With HSE, we obtain for interstitial H next to interstitial N in monoclinic HfO2 in P21/c (charge -1, spin 1/2, about C1 symmetry, nucleus: O with 3 Hf at 2.03 to 2.06 Å, 4.36 Å from the atom with the most spin) (remark: this charge is never the stable one) a smallest-magnitude principal value of the ¹⁷O hyperfine tensor of -5.79 MHz, a ¹⁷O principal hyperfine coupling constant (middle by magnitude) of -5.91 MHz, a principal component of A(¹⁷O) with the largest absolute value of -17.1 MHz and an A_iso^core(¹⁷O) of 2.92 MHz. With HSE, we obtain for the N–B complex (N_O–B_Si) in alpha-quartz silica in P3₂21 (charge 0, spin 1, about C1 symmetry, nucleus: O with 1 B at 1.43 Å and 1 Si at 1.61 Å, 2.34 Å from the atom with the most spin) (remark: the ground state is unsure; HSE06, which gave the structure, may spread the hole too far) a smallest-magnitude principal value of the ¹⁷O hyperfine tensor of -5.49 MHz, a ¹⁷O principal hyperfine coupling constant (middle by magnitude) of -6.70 MHz, a principal component of A(¹⁷O) with the largest absolute value of -32.3 MHz and an A_iso^core(¹⁷O) of 7.47 MHz. With HSE, we obtain for a vacancy of Al next to a vacancy of O in θ-Al2O3 in C2/m (charge -2, spin 1/2, on the Al site with 4 O at a mean 1.77 Å and the O site with 3 Al at a mean 1.83 Å, about Cs symmetry, nucleus: O with 3 Al at 1.75 to 1.85 Å, 1.85 Å from the atom with the most spin, mean of 2 alike) a smallest-magnitude principal value of the ¹⁷O hyperfine tensor of -32.8 MHz, a ¹⁷O principal hyperfine coupling constant (middle by magnitude) of -32.9 MHz, a principal component of A(¹⁷O) with the largest absolute value of -42.6 MHz and an A_iso^core(¹⁷O) of 1.82 MHz.